DFT results

When the reaction OH(surface) + HBr(g) → Br(surface) + H2O(g) on hydroxylated anatase TiO₂(001) (4.7 terminal OH nm⁻²) after exchange of 4.7 OH nm⁻² for Br (in-plane supercell area: 1.28 nm2) is calculated with r²SCAN+rVV10 (remark: not checked against measurements), the mean reaction energy (from zero up to this coverage) is -0.09 eV and the mean reaction energy (from 3.1 per nm² up to this coverage) is -0.07 eV.

We ran DD-RSH-CAM + a hydrogenic model with r²SCAN's band mass on Se_As in zinc-blende GaAs (remark: spin-orbit coupling matters here, and is left out; this method missed its lab check) and found that its transition level above valence band (+1/0) is 1.57 eV and its transition level below conduction band (+1/0) is 0.00 eV. In the lab, GaAs (F-43m) shows a defect level below the conduction band of 0.0059 eV (for Se, donor, As site). In the lab, GaAs (zincblende, F-43m) shows a defect level below the conduction band of 0.0059 eV (for Se, donor).

We ran r²SCAN with HSE06 band edges on K_Si in sinoite (Si₂ON₂) (remark: the host's gap may be too narrow; the carriers probably lie mostly on the host's atoms) and found that its transition level above valence band (+2/+1) is 1.08 eV, its transition level below conduction band (+2/+1) is 5.53 eV, its transition level above valence band (+1/-1) is 1.57 eV, its transition level below conduction band (+1/-1) is 5.05 eV, its transition level above valence band (-1/-2) is 2.74 eV and its transition level below conduction band (-1/-2) is 3.87 eV.

We ran transition-state theory on optB88-vdW//r²SCAN+rVV10 on the reaction MoCl5 → MoCl4* + Cl* at a full inhibitor layer of acetic acid (bound by AcOH → C2H3O2* + ½ H2; 6.7 per nm²) on pristine Cu(111) (10 Pa gas pressure, 1.48 nm² cell) (remark: not checked against measurements; the adsorbed precursor is ionized, so this holds only at about one per cell; the inhibitors move aside, over an unknown barrier; the product can fall back, so it assumes a further step that takes 1 s; with estimated vibrations) and found that its log10 of the net rate per site in s⁻¹, ignoring competing reactions (250 °C) is -5.7, its log10 of the net rate per site in s⁻¹, ignoring competing reactions (400 °C) is -7.4 and its log10 of the net rate per site in s⁻¹, ignoring competing reactions (550 °C) is -8.5.

When the reaction NH3(g) + H* → NH2* + H2(g) (exchange with a surface group; the two bonds swap partners) at a surface Si atom at a step's edge on H-passivated 4H-SiC(000-1) surface with bilayer steps (2.62 nm² simulation cell) is calculated with ωB97M-V//r²SCAN+rVV10 with a CCSD(T) cluster correction (remark: not checked against measurements), the adsorption energy before reaction (negative if bound) is -0.24 eV, the reaction energy (from the separated reactants to the separated products) is -0.37 eV, the reaction energy (from the separated reactants to the adsorbed products, before desorption) is -0.44 eV and the desorption energy of the gaseous product is 0.07 eV.

We ran DD-RSH-CAM on Cl_As in zinc-blende InAs (remark: this method missed its lab check) and found that its highest stable charge is 2 e and its lowest stable charge is 0.00 e.

We ran transition-state theory on optB88-vdW//r²SCAN+rVV10 (no better than guessing on published processes) on the initial uptake of Hf(NO3)4 after the inhibitor bis(dimethylamino)dimethylsilane (100 Pa; a layer with a one-molecule gap in each cell wherever it stays) on clean W(110) compared with amorphous SiO₂ with an OH density of 4.1 nm⁻² (precursor pressure of 10 Pa) (remark: r2SCAN+rVV10 missed its lab check on sticking probabilities; first steps on ideal surfaces, not a film's selectivity; one patch of a glass that a learned potential made; the slab has a lower form; this approach missed its lab check on selectivity; uptake on SiO2 may be too high; uptake on W(110) may be too high) and found that its log10 of the uptake rate on W(110) over that on SiO2 (150 °C) is 0.0, its log10 of the uptake rate on W(110) over that on SiO2 (250 °C) is 0.2 and its log10 of the uptake rate on W(110) over that on SiO2 (350 °C) is 0.9.

When a free-standing 1.24 nm thick (111) film of TiSi2 [Fddd] (with a the shortest axis and c the longest, 20 atomic layers, both faces Si-terminated and cut 0.28 Å above the next Si layer) is calculated with r2SCAN meta-GGA (remark: partly reconstructed from the ideal cut), the density of states at the Fermi level is 0.430 states/(eV atom).

When In on Sn's site in alpha-SnO [P4/nmm] is calculated with r²SCAN+rVV10, the Bader charge of the In atom (defect charge -1) is 0.82 e.

We ran rev-vdW-DF2 on SiHOC(CH3)(CHC(CH3)(O)) adsorbed on Si-terminated CoSi2(111) (remark: this method missed its lab check) and found that its formation energy (against CH4(g), H2O(g), SiH4(g) and H2(g)) is 3.22 eV.

We ran RPBE//r²SCAN+rVV10 on the reaction SiH3* → SiH2* + H* (decomposition of an adsorbed fragment; the group's H moves to a surface Si atom that is three or more bonds from its site, and its Si atom bonds to a surface Si atom that is two bonds from its site) at the two atoms of one dimer (Si-SiH3 and Si-H) on otherwise clean 2×1-reconstructed Si(001) under an in-plane strain of −3.0% (2.22 nm² simulation cell) (remark: not checked against measurements; a state with two lone dangling bonds may have a lower, spin-polarized form) and found that its reaction energy is -0.20 eV.

When Mo-for-Ru substitution in amorphous Ru₃₇Ta₃₇N₂₆ (mean of the per-site values) is calculated with r2SCAN meta-GGA (remark: not checked against measurements; a learned potential made the glass; only 2 sites gave a value; sites were chosen for an easy hop of the host's atom), the binding energy to a neighbouring Ru vacancy (positive if they attract) is 0.18 eV, the barrier to hop into a neighbouring Ru vacancy is 1.04 eV and the activation energy of the vacancy hop relative to Ru's own (barrier difference less binding) is -0.60 eV.